Compound & Symmetry & System & Functional & Remark & Result \\
\hline
bismuth antimonide (BiSb) & R3m & - & PBEsol & - & cell volume per atom 32.4 Å3/atom \\
Ti$_6$Mo$_2$Cu$_3$Ni & I4mm & - & MS-B86bl & doubtful: it includes the strain energy of another functional's geometry & formation energy per atom -0.15 eV/atom \\
TaTiN$_2$ & Pmma & on the lattice of TaMoN2 & r²SCAN & - & D(E) averaged from about 0.2 eV below to about 0.2 eV above E$_F$ 0.452 states/eV per atom \\
Ga4Bi3Sb & P-43m & - & HSE06 & doubtful: it includes the strain energy of another functional's geometry & enthalpy of mixing ΔH$_{mix}$ from the F$\bar{4}$3m end members GaSb and GaBi 5.242 meV atom⁻¹ \\